First-principles data

We ran B3LYP-D4/C-PCM with no outer waters on the water-solvated [GeCl$_4$] complex (tetrahedral, S = 0) and found that its bond length from Ge to Cl is 2.143 Å.